Computed values

Ca2HfRuO6 (space group P21/c) by r2SCAN => calcium 3d density of states at the Fermi energy per eV per calcium atom 0.007, hafnium 5d density of states at the Fermi energy per eV per hafnium atom 0.023, ruthenium 4d density of states at the Fermi energy per eV per ruthenium atom 0.53, oxygen 2p density of states at the Fermi energy per eV per oxygen atom 0.039
Cs2 Li2 Nb1 Te4 (space group C222) by r²SCAN+rVV10 => shortest Nb–Te bond length 2.67 Å, shortest Li–Te bond length 2.78 Å, shortest Cs–Te bond length 3.91 Å
Ni7 Si2 Y3 (space group R-3m) by r2SCAN => ε′(633 nm) -6.6, imaginary part of the dielectric function at 633 nm 20
H5 Ni1 Sr2 (space group I4mm) by HSE06 => max abs(m) in Ni atomic spheres 0.81 μ_B
La1 Ru2 Zn3 (space group P6/mmm) by r2SCAN => plasma frequency ω_p 4.05 eV, square root of the mean-square Fermi velocity 4.23 ×10⁵ m/s, product of resistivity and mean free path 14.2 ×10⁻¹⁶ Ω m², smallest principal plasma frequency 2.81 eV, maximum Drude plasma frequency 5.78 eV, product of resistivity and electron mean free path along the most favourable axis 7.43 ×10⁻¹⁶ Ω m²
Cl9 Nd7 S6 (space group P2/c) by r²SCAN+rVV10 => electron mass parallel to the b-axis 1.7 m_e, electron effective mass along the c axis 2.4 m_e, electron effective mass perpendicular to the bc plane 16 m_e
TlCaI3 (space group Cmcm) by HSE06 => calculated E_g 4.1 eV
Ge1 Se2 Y3 (space group Immm) by r2SCAN => maximum ρλ over the transport axes 26.9 ×10⁻¹⁶ Ω m²
F6 Na1 Pu1 Tl2 (space group C2/m) by r2SCAN => E_f -3.0 eV/atom
Ca2GeSiN4 (space group I-4) by r²SCAN shifted to the HSE06 gap => photon energy at which the direct absorption coefficient reaches 1 μm⁻¹ 5.09 eV, calculated optical absorption onset relative to E_g 0.08 eV, photon energy at which the direct absorption coefficient reaches 10 μm⁻¹ 5.44 eV, linear absorption coefficient (direct transitions, 589 nm) 0.00 per μm, photovoltaic efficiency limit of a 0.5 μm film from direct optical transitions 0.0 %
Cl8 Na3 Tl3 V1 (space group R-3m) by r²SCAN+U+rVV10 => hole effective density of states (Nv) at 300 K 9.4e+20 cm^-3, valence-band separation E_v1 − E_v2 within the VBM spin channel 0.00 eV, ΔE to VB top of opposite spin 1.38 eV
Tl3Dy3HfS8 (space group R-3m) by r²SCAN+rVV10 => DOS effective mass m_d* of the conduction band 0.81 m_e, CB effective density of states at 300 K 1.8e+19 cm^-3, energy separation to the next conduction band 0.38 eV, hole effective mass 0.40 m_e, effective hole mass for density of states calculations 0.49 m_e, hole effective density of states (Nv) at 300 K 8.6e+18 cm^-3
BaPt2Al (space group R-3m) by r2SCAN => electron occupation of the 5p subshell per barium atom 6.0, occupied Ba 5p band center relative to the Fermi level -13.39 eV, electron occupation of the 5d subshell per platinum atom 9.2, occupied Pt 5d band center relative to the Fermi level -3.08 eV, electron occupation of the 3p subshell per aluminum atom 2.2, occupied Al 3p band center relative to the Fermi level -3.50 eV
As1 K3 O3 Se1 (space group P21/m) by r²SCAN shifted to the HSE06 gap => refractive index n for 589 nm light polarised at 47° to the c axis 1.72, refractive index n_b at 589 nm 1.73, index of refraction at 589 nm along a principal axis tilted 33° from a 1.89
Ba2 O6 Sb1 Tb1 (space group Fm-3m) by r²SCAN shifted to the HSE06 gap => photon energy at which the direct absorption coefficient reaches 10 μm⁻¹ 6.74 eV, linear absorption coefficient (direct transitions, 589 nm) 0.00 per μm, photovoltaic efficiency limit of a 0.5 μm film from direct optical transitions 0.0 %
Ni2FeAl (space group I4/mmm) by r2SCAN => ε_2 at 3 eV excluding the intraband (Drude) term 12, ε_2 at 5 eV excluding the intraband (Drude) term 6.3